Computed values

SnS [F-43m] by DFT-LDA → energy relative to the Pnma structure 409.1 meV/atom
PrNi2Sb2 [I4/mmm], at 1.5 GPa by r2SCAN meta-GGA (remark: not the ground state) → net magnetic moment 0.50 μB per atom